First-principles data

MgLa2YN (P4/mmm), neutral Mg monovacancy, calculated in a cell of 30 atoms by r2SCAN → N(E) within ~0.4 eV of EF 0.835 states/eV per atom
Rb2NbCl6 (Fm-3m), neutral He interstitial defect, calculated in a cell of 36 atoms by HSE06 (remark: doubtful: the run may have ended in a false, metastable or unconverged electronic or spin state) → N(E) within ~0.4 eV of EF 0.451 states/eV per atom
Ge13C (I-4m2), neutral Ge monovacancy (site 5 of 7), calculated in a cell of 28 atoms by rev-vdW-DF2 → N(E) within ~0.4 eV of EF 0.206 states/eV per atom
PtCuAl4 (C2/m) by PBEsol → N(E) within ~0.4 eV of EF 0.342 states/eV per atom, shear modulus (VRH average) 48.40 GPa, Young's modulus (Voigt–Reuss–Hill average) 127.8 GPa, polycrystalline Poisson's ratio ν (Hill average) 0.320, speed of sound (longitudinal, polycrystalline) 5.442 km/s, shear sound speed (polycrystalline) 2.799 km/s
Cu3Sn (P6_3/mmc), W atom occupying a Sn lattice site, x_W = 16.7% by optB86b-vdW → N(E) within ~0.4 eV of EF 0.368 states/eV per atom
Mg3Y3IrPt2 (P31m), neutral Pt monovacancy, calculated in a cell of 27 atoms by r2SCAN → N(E) within ~0.4 eV of EF 0.663 states/eV per atom
SrAu3Zn2 (P6/mmm), Al atom occupying a Zn lattice site, 1 out of 12 by WC → N(E) within ~0.4 eV of EF 0.386 states/eV per atom
BaPtP2 (P2/m), neutral P monovacancy, calculated in a cell of 32 atoms by PBEsol → N(E) within ~0.4 eV of EF 0.203 states/eV per atom
Ni3C (nickel carbide) (P6_322), neutral interstitial C, calculated in a cell of 24 atoms by LDA → N(E) within ~0.4 eV of EF 0.542 states/eV per atom
Mg3IrZn8 (Cm) by r2SCAN-L → N(E) within ~0.4 eV of EF 0.224 states/eV per atom
ZrV4W (F-43m), neutral vanadium on the W site, calculated in a cell of 24 atoms by vdW-DF → N(E) within ~0.4 eV of EF 1.379 states/eV per atom
ReFe (Pmma) by HISS → N(E) within ~0.4 eV of EF 0.653 states/eV per atom